DFT results

amorphous mixed oxide of indium, gallium and zinc in the atomic proportions 2:1:3, In atom (neighbours O at 2.13, 2.16, 2.18, 2.23 and 2.26 Å; H at 1.96 Å; nearest metal Zn at 3.08 Å; 1.96 Å from the defect) at an O vacancy holding two H (charge 0; as two H on metals; the missing O was bonded to 3 In and 1 Zn; nearest metals In at 2.0 Å, In at 2.1 Å, Zn at 2.5 Å, In at 2.6 Å and Zn at 3.2 Å) by LAK on r²SCAN geometries (remark: such values missed their lab check, which had only other elements; a learned potential made the glass) => ¹¹⁵In nuclear quadrupole coupling constant (C_Q) 114 MHz, electric field gradient asymmetry parameter 0.78